Simulation summary

r2SCAN gives a Ga atom (neighbours O at 1.86, 1.87 and 1.87 Å; H at 1.64 Å; nearest metal Ga at 3.01 Å; 1.64 Å from the defect) at interstitial H (charge -1; as H on metal; nearest metals Ga at 1.6 Å, In at 1.9 Å, Ga at 2.9 Å, In at 3.3 Å and Ga at 3.4 Å) in amorphous phase of In-Ga-Zn-O with 2:3:1 cation stoichiometry (remark: not checked against measurements; a learned potential made the glass; usually not the lowest form at this charge; includes a lasting rearrangement of the glass; without the cell's charged background, about 0.2 eV higher per unit of positive charge; with the core hole its sign may differ) a Ga 1s binding energy shift in the initial-state approximation, relative to the Ga mean in the pristine film of 0.29 eV and a ΔEB(Ga 1s, initial state) with respect to the same site in the defect-free cell of 0.45 eV.
harmonic transition-state theory on RPBE//rev-vdW-DF2 gives the reaction Rh(acac)(cod)* → Rh(cod)* + acac* on Rh(211) precovered with 7.9 O per nm² (1.78 nm² cell, acac: acetylacetonate, cod: 1,5-cyclooctadiene) (remark: any barrier to entering the layer is left out; only an estimate, as no saddle converged; may be too fast, as any rise to the separated fragments isn't counted) a log10(reaction probability per collision from the gas) at 300 °C, site blocking by the layer ignored of -16.1.